CrAg$_3$Se$_4$ (P-43m) was studied in MACE-MPA-0 (machine-learned potential), where its energy of formation equals -0.2 eV/atom.